{"compound": "ferroelectric lithium metaniobate", "system": "+2.4% strain along [0001], no Poisson relaxation", "method": "r2SCAN", "energy relative to the unstrained structure [meV per atom]": 4.436, "tension-positive uniaxial stress [GPa]": 5.495}
{"compound": "CdZn2STe2", "space_group": "I-4m2, tetragonal", "system": "-3% [001] uniaxial strain", "method": "PBEsol", "energy relative to the unstrained structure [meV per atom]": 2.638, "tension-positive uniaxial stress [GPa]": -1.019}
{"compound": "PdCu2", "space_group": "C2/m", "system": "+1.2% uniaxial strain along [100]", "method": "MACE-MPA-0 (machine-learned potential)", "energy relative to the unstrained structure [meV per atom]": 0.555, "tension-positive uniaxial stress [GPa]": 1.146}
{"compound": "ZrMoS4", "space_group": "Pmmn, orthorhombic", "system": "+3.6% strain along [100], no Poisson relaxation", "method": "HSE06+D3(BJ)", "energy relative to the unstrained structure [meV per atom]": 13.74, "tension-positive uniaxial stress [GPa]": 6.194}
{"compound": "Al4PAs2Sb", "space_group": "P-42m, tetragonal", "system": "-1.2% [110] uniaxial strain", "method": "PET-OMat-S (machine-learned potential)", "energy relative to the unstrained structure [meV per atom]": 1.131, "tension-positive uniaxial stress [GPa]": -1.211}
{"compound": "Bi2GeO5", "space_group": "Cmc21, orthorhombic", "system": "-0.75% (100) biaxial strain", "method": "PBEsol", "energy relative to the unstrained structure [meV per atom]": 0.561, "mean in-plane stress σ_∥ (positive = tensile) [GPa]": -0.847}
{"compound": "Sn2PtS3Se3", "space_group": "P3m1, trigonal", "system": "+1.2% [0001] uniaxial strain", "method": "r2SCAN+rVV10", "energy relative to the unstrained structure [meV per atom]": 0.238, "tension-positive uniaxial stress [GPa]": 0.272}
{"compound": "rock-salt gallium mononitride", "space_group": "Fm-3m, cubic", "system": "-3% (111) biaxial strain", "method": "PBEsol", "energy relative to the unstrained structure [meV per atom]": 32.85, "mean in-plane stress σ_∥ (positive = tensile) [GPa]": -19.72}